DFT results

compound  case  theory  remark  infrared intensity (per cell, field normal to the surface) [km/mol]
otherwise H-passivated (110) surface of Si  band of the rock of CH3 bonded to Si (mixed with the rock of CH3 bonded to Ga; 2 modes per cell) at the reacting site after the step Ga(CH3)3(g) → Ga(CH3)2* + CH3* (at two bonded surface atoms (bare Si and bare Si)), computational cell 1.3 nm² in area  r2SCAN+rVV10  not checked against measurements; the product may have lower forms  13
α-cristobalite SiO$_2$(101) surface with 4.9 single silanol groups per nm²  band of the umbrella of CH3 bonded to N (mixed with the antisymmetric deformation of CH3 bonded to N; 6 modes per cell) at the reacting site after the step B-O-H* + Hf(NMe2)4 → B-O-Hf(NMe2)3* + HNMe2 (earlier: BCl3 binds at O-H and loses Cl as HCl, then H2O replaces the grafted group's Cl with OH, releasing HCl (twice)), computational cell 1.6 nm² in area  r2SCAN+rVV10  not checked against measurements; the product may have lower forms  5.1
amorphous InGaZnO4 with 6.9 OH per nm²  band of the bend of OH bonded to Ga and In (the higher in wavenumber of 2 such; one mode per cell) at the reacting site before the step O-H* + O-MoO2Cl* → (O)2MoO2* + HCl (earlier: MoO2Cl2 binds at O-H and loses Cl as HCl), 1.2 nm² cell  DFT-PBEsol  not checked against measurements; one small patch, and a learned potential made the glass  0.2